Calculated properties

When Rh5Zn2GeB2 (space group P4/mbm, no. 127) is calculated with r2SCAN meta-GGA, the mean Bader atomic volume of rhodium is 15.2 Å^3, the mean Bader atomic volume of zinc is 11.0 Å^3, the mean Bader atomic volume of germanium is 12.1 Å^3 and the mean Bader atomic volume of boron is 6.7 Å^3.

When Sc3Pt4In4 (space group Immm, no. 71) is calculated with r2SCAN meta-GGA, the mean Bader atomic volume of scandium is 11.3 Å^3, the mean Bader atomic volume of platinum is 25.9 Å^3 and the mean Bader atomic volume of indium is 19.9 Å^3.

We ran r2SCAN meta-GGA on La2MgZnSe5 (space group Cmc21, no. 36) and found that its mean Bader atomic volume of lanthanum is 21.7 Å^3, its mean Bader atomic volume of magnesium is 6.2 Å^3, its mean Bader atomic volume of zinc is 13.6 Å^3 and its mean Bader atomic volume of selenium is 31.4 Å^3.

We ran r2SCAN+rVV10 on KPtCl6 (space group C2/c, no. 15) and found that its mean Bader atomic volume of potassium is 20.6 Å^3, its mean Bader atomic volume of platinum is 14.0 Å^3 and its mean Bader atomic volume of chlorine is 25.9 Å^3.

When CsPbScF6 (space group P312, no. 149) is calculated with r2SCAN meta-GGA, the mean Bader atomic volume of cesium is 38.7 Å^3, the mean Bader atomic volume of lead is 23.6 Å^3, the mean Bader atomic volume of scandium is 8.2 Å^3 and the mean Bader atomic volume of fluorine is 18.0 Å^3.

When Ba2Ir3ZnSn4 (space group P-4m2, no. 115) is calculated with r2SCAN meta-GGA, the mean Bader atomic volume of barium is 25.2 Å^3, the mean Bader atomic volume of iridium is 27.3 Å^3, the mean Bader atomic volume of zinc is 17.7 Å^3 and the mean Bader atomic volume of tin is 22.1 Å^3.

We ran r2SCAN+rVV10 on C9H11ClFNPd (space group P-1, no. 2) and found that its mean Bader atomic volume of nitrogen is 8.0 Å^3, its mean Bader atomic volume of hydrogen is 6.3 Å^3, its mean Bader atomic volume of palladium is 20.3 Å^3, its mean Bader atomic volume of carbon is 9.7 Å^3, its mean Bader atomic volume of chlorine is 29.1 Å^3 and its mean Bader atomic volume of fluorine is 15.9 Å^3.

We ran r2SCAN+rVV10 on Y5Sb3 (space group P63/mcm) and found that its mean Bader atomic volume of yttrium is 20.0 Å^3 and its mean Bader atomic volume of antimony is 39.5 Å^3.

When Sr2ScZn3Sn4 (space group P-4m2, no. 115) is calculated with r2SCAN meta-GGA, the mean Bader atomic volume of strontium is 21.1 Å^3, the mean Bader atomic volume of scandium is 14.0 Å^3, the mean Bader atomic volume of zinc is 20.6 Å^3 and the mean Bader atomic volume of tin is 34.4 Å^3.

We ran r2SCAN meta-GGA on Sc2Re3Si4 (space group P41212, no. 92) and found that its mean Bader atomic volume of scandium is 10.3 Å^3, its mean Bader atomic volume of rhenium is 19.1 Å^3 and its mean Bader atomic volume of silicon is 14.3 Å^3.

When ErRu2Ge2 (space group I4/mmm) is calculated with r2SCAN meta-GGA, the mean Bader atomic volume of erbium is 16.0 Å^3, the mean Bader atomic volume of ruthenium is 18.9 Å^3 and the mean Bader atomic volume of germanium is 16.6 Å^3.

We ran r2SCAN meta-GGA on Ta14NbMo (space group Cmmm) and found that its mean Bader atomic volume of tantalum is 17.9 Å^3, its mean Bader atomic volume of niobium is 16.6 Å^3 and its mean Bader atomic volume of molybdenum is 18.9 Å^3.

When CaBe2(PO4)2 (space group P21/c, no. 14) is calculated with r2SCAN meta-GGA, the mean Bader atomic volume of calcium is 12.4 Å^3, the mean Bader atomic volume of beryllium is 1.3 Å^3, the mean Bader atomic volume of phosphorus is 2.7 Å^3 and the mean Bader atomic volume of oxygen is 15.2 Å^3.

We ran r2SCAN meta-GGA on BaW2P2 (space group I4/mmm, no. 139) and found that its mean Bader atomic volume of barium is 25.4 Å^3, its mean Bader atomic volume of tungsten is 16.9 Å^3 and its mean Bader atomic volume of phosphorus is 22.8 Å^3.

When Fr4Pd(PO4)2 (space group P-1, no. 2) is calculated with r2SCAN meta-GGA, the mean Bader atomic volume of francium is 41.4 Å^3, the mean Bader atomic volume of palladium is 21.7 Å^3, the mean Bader atomic volume of phosphorus is 3.0 Å^3 and the mean Bader atomic volume of oxygen is 17.8 Å^3.

When wolframite-type NiMoO4 (space group P2/c) is calculated with r2SCAN+U, the mean Bader atomic volume of nickel is 8.6 Å^3, the mean Bader atomic volume of molybdenum is 8.6 Å^3 and the mean Bader atomic volume of oxygen is 11.6 Å^3.

We ran r2SCAN+U on CuVO3F (space group P-1) and found that its mean Bader atomic volume of copper is 9.5 Å^3, its mean Bader atomic volume of vanadium is 6.4 Å^3, its mean Bader atomic volume of oxygen is 12.5 Å^3 and its mean Bader atomic volume of fluorine is 12.2 Å^3.

When Co4Ir5 (space group I4/mmm, no. 139) is calculated with r2SCAN meta-GGA, the mean Bader atomic volume of cobalt is 10.3 Å^3 and the mean Bader atomic volume of iridium is 15.1 Å^3.

When BaLaPdS3 (space group Cmcm, no. 63) is calculated with r2SCAN+rVV10, the mean Bader atomic volume of barium is 26.2 Å^3, the mean Bader atomic volume of lanthanum is 20.3 Å^3, the mean Bader atomic volume of palladium is 19.6 Å^3 and the mean Bader atomic volume of sulfur is 28.0 Å^3.

We ran r2SCAN meta-GGA on Hf3Zr3MnTe2 (space group P-62m, no. 189) and found that its mean Bader atomic volume of hafnium is 19.4 Å^3, its mean Bader atomic volume of zirconium is 17.3 Å^3, its mean Bader atomic volume of manganese is 20.9 Å^3 and its mean Bader atomic volume of tellurium is 29.5 Å^3.

We ran r2SCAN meta-GGA on LaRh3 (space group P63/mmc, no. 194) and found that its mean Bader atomic volume of lanthanum is 19.7 Å^3 and its mean Bader atomic volume of rhodium is 17.5 Å^3.

We ran r2SCAN meta-GGA on VMo2B2 (space group P4/mbm) and found that its mean Bader atomic volume of vanadium is 9.3 Å^3, its mean Bader atomic volume of molybdenum is 13.2 Å^3 and its mean Bader atomic volume of boron is 9.1 Å^3.

When Ca3Co2Sn7 (space group Cmmm) is calculated with r2SCAN meta-GGA, the mean Bader atomic volume of calcium is 14.9 Å^3, the mean Bader atomic volume of cobalt is 17.3 Å^3 and the mean Bader atomic volume of tin is 29.8 Å^3.

We ran r2SCAN meta-GGA on Ba3SrNi (space group Pm-3m, no. 221) and found that its mean Bader atomic volume of barium is 43.0 Å^3, its mean Bader atomic volume of strontium is 80.7 Å^3 and its mean Bader atomic volume of nickel is 39.7 Å^3.